{"formula": "NaCuIn2Te4", "sg": "I-4", "case": "temperature: 300", "xc": "DFT (r2SCAN)", "c-axis lattice thermal conductivity at 300 K from the Boltzmann transport equation with r2SCAN [W/m-K]": 1.52}